{"formula": "α-cristobalite SiO2(101) with 4.9 NH2 per nm²", "case": "tricarbonyl(trimethylenemethane)ruthenium adsorbed, 1.63 nm² cell", "xc": "optB88-vdW//r²SCAN+rVV10", "remark": "not checked against measurements; the slab has a lower form; the surface is metastable, as it has a lower form", "molecular adsorption energy (negative if bound) [eV]": -0.69}
{"formula": "bare copper(111)", "case": "dicarbonyl(cyclopentadienyl)cobalt adsorbed on a full inhibitor layer of acetic acid (bound by AcOH → C2H3O2* + ½ H2; 6.7 per nm²), less one molecule per cell,, lateral cell area: 1.48 nm²", "xc": "rev-vdW-DF2//r²SCAN+rVV10", "remark": "not checked against measurements", "molecular adsorption energy (negative if bound) [eV]": -0.55}
{"formula": "clean (100)-oriented TiN surface", "case": "WOCl4 adsorbed on a full inhibitor layer of butanethiol (bound by BuSH → C4H9S* + ½ H2; 5.6 per nm²), lateral cell area: 1.78 nm²", "xc": "optB88-vdW//r²SCAN+rVV10", "remark": "not checked against measurements; the adsorbed precursor is ionized, so this holds only at about one per cell; the reference layer relaxed to a lower form", "molecular adsorption energy (negative if bound) [eV]": -0.84}
{"formula": "bare Ru(0001)", "case": "tricarbonyl(trimethylenemethane)ruthenium adsorbed on a full inhibitor layer of imidazole (bound by imidazole → C3H3N2* + ½ H2; 4.4 per nm²), less one molecule per cell,, 1.57 nm² cell", "xc": "rev-vdW-DF2//r²SCAN+rVV10", "remark": "not checked against measurements", "molecular adsorption energy (negative if bound) [eV]": -0.64}
{"formula": "amorphous HfO2 surface with an OH density of 6.7 nm⁻²", "case": "ZrCl4 adsorbed on a full inhibitor layer of (dimethylamino)trimethylsilane (bound by SiMe3(NMe2) + H* → SiC3H9* + C2H7N; 2.5 per nm²), less one molecule per cell,, lateral cell area: 1.19 nm²", "xc": "HSE06-D3(BJ)//r²SCAN+rVV10", "remark": "not checked against measurements; one patch of a glass that a learned potential made", "molecular adsorption energy (negative if bound) [eV]": -2.46}
{"formula": "β-Si3N4(0001) with 6.0 Si-H and 6.0 NH per nm²", "case": "MoCl5 adsorbed, 1.50 nm² cell", "xc": "rev-vdW-DF2//r²SCAN+rVV10", "remark": "not checked against measurements; includes a rearrangement of the surface; the adsorbed molecule has a nearly broken bond", "molecular adsorption energy (negative if bound) [eV]": -0.41}
{"formula": "disordered RuO2 layer on Ru(0001), with 3.8 OH per nm² (a model of ruthenium's native oxide)", "case": "MoO2Br2 adsorbed, 1.57 nm² cell", "xc": "r²SCAN+rVV10", "remark": "not checked against measurements; includes a change of the surface's moments; one patch of a glass that a learned potential made; the adsorbed molecule has a nearly broken bond", "molecular adsorption energy (negative if bound) [eV]": -2.44}
{"formula": "bare tungsten(110)", "case": "MoCl5 adsorbed on a full inhibitor layer of acetone (bound by acetone → C3H5O* + ½ H2; 4.7 per nm²), lateral cell area: 1.48 nm²", "xc": "r²SCAN+rVV10", "remark": "not checked against measurements; the adsorbed precursor is ionized, so this holds only at about one per cell", "molecular adsorption energy (negative if bound) [eV]": -1.95}
{"formula": "bare Mo(110)", "case": "MoF6 adsorbed on a full inhibitor layer of acetylacetone (enol) (bound by Hacac → C5H7O2* + ½ H2; 3.3 per nm²), 1.54 nm² cell", "xc": "r²SCAN+rVV10", "remark": "not checked against measurements; the adsorbed precursor is ionized, so this holds only at about one per cell", "molecular adsorption energy (negative if bound) [eV]": -1.69}
{"formula": "clean c-TaN(100), distorted", "case": "HfCl4 adsorbed on a full inhibitor layer of pyridine (bound by pyridine → C5H4N* + ½ H2; 5.2 per nm²), lateral cell area: 1.54 nm²", "xc": "r²SCAN+rVV10", "remark": "not checked against measurements; its electronic state is in doubt; the ideal slab's distortion is peculiar to this cell; the reference layer relaxed to a lower form", "molecular adsorption energy (negative if bound) [eV]": -0.36}